Calculated properties

With r2SCAN+rVV10, we obtain for single Re adatom on a free-standing pristine 1H-MoTe2 monolayer (where it lands) a Re Bader charge of 0.02 e, a Hirshfeld spin population of Re, N↑ − N↓ of 2.04 μB, a net spin moment of 3 μB, a shortest Re–Te interatomic distance of 2.52 Å and a shortest Re–Mo interatomic distance of 2.72 Å. With r2SCAN, we obtain for Re on Ta's site in amorphous Ta36Si14N50 (mean over sites) (remark: a learned potential made the glass) a Re Bader charge of 0.86 e, a Re Bader volume of 13.9 Å3, an on-site magnetic moment of Re of 0.0 μB and a distance between Re and the closest atom of 2.08 Å. With r2SCAN, we obtain for Re on Ir's site at the intrinsic stacking fault on (111) in Ir [Fm-3m] a rhenium Bader net charge at the nearest site to the fault plane of 0.82 e, a d_min(Re–X) at the site nearest the fault plane, X = any neighboring atom of 2.697 Å, a Q_Bader(Re), far from the fault of 0.83 e, a nearest-neighbor distance of Re far from the fault of 2.697 Å and a ΔV_rel at a site remote from the fault plane of 0.3 Å3.